{"formula": "reactant complex of the gas-phase ligand exchange Cu(iPr-amd) + SiCl4 → CuCl + SiCl3N(C(CH3)(NCH(CH3)2))(CH(CH3)2)", "case": "singlet; iPr-amd: N,N'-diisopropylacetamidinate", "xc": "ωB97X-D3(BJ)", "d(Cu–N) for the bond broken by the reaction [Å]": 2.01, "Cu–N Mayer BO (bond cleaved in the reaction)": 0.94, "d(Si–Cl) for the bond broken by the reaction [Å]": 2.06, "Si–Cl Mayer BO (bond cleaved in the reaction)": 1.06, "copper–chlorine distance for the bond that the reaction forms [Å]": 2.27, "Mayer bond order of the Cu–Cl bond formed in the reaction": 0.40}